First-principles data

DFT-r2SCAN run on tetragonal V5SiC2 (I4/mcm), He_{i} finished: binding energy of one added He atom = -3.89 eV, volume that one added He atom takes up = 3.9 Å³, change of the cell's net moment with one He atom added = 0.00 μB
DFT-r2SCAN run on CrB-type ScSi (Cmcm), interstitial He finished: binding energy of one added He atom = -2.28 eV, volume that one added He atom takes up = 5.0 Å³, change of the cell's net moment with one He atom added = 0.00 μB
DFT-r2SCAN run on orthorhombic Nb14S5 (Pnma), He_{i} finished: binding energy of one added He atom = -3.00 eV, volume that one added He atom takes up = 7.2 Å³, change of the cell's net moment with one He atom added = 0.00 μB
DFT-r2SCAN run on HfTi4N4 (I4/m), interstitial He finished: binding energy of one added He atom = -3.49 eV, volume that one added He atom takes up = 3.7 Å³, change of the cell's net moment with one He atom added = 0.00 μB
DFT-r2SCAN run on hexagonal TaLiO2 (P6_3/mmc), He_{i} finished: binding energy of one added He atom = -2.27 eV, volume that one added He atom takes up = 9.5 Å³, change of the cell's net moment with one He atom added = 0.00 μB
DFT-r2SCAN run on hexagonal WP (P-6m2), He_{i} finished: binding energy of one added He atom = -4.52 eV, volume that one added He atom takes up = 6.1 Å³, change of the cell's net moment with one He atom added = 0.00 μB
DFT-r2SCAN run on monoclinic TiSc5N6 (C2/m), He_{i} finished: binding energy of one added He atom = -3.48 eV, volume that one added He atom takes up = 5.2 Å³, change of the cell's net moment with one He atom added = 0.00 μB
DFT-r2SCAN run on monoclinic Pd5Ge2 (C2/c), He_{i} finished: binding energy of one added He atom = -2.15 eV, volume that one added He atom takes up = 10.1 Å³, change of the cell's net moment with one He atom added = 0.00 μB